Calculated properties

Compound, Space group, System, Functional, E(ε) − E(0) [meV/atom], avg. in-plane stress (+ = tension) [GPa]
NaLiSb2F12, R-3m, +1.6% (10-10) biaxial strain, DFT-PBE, 0.506, 0.555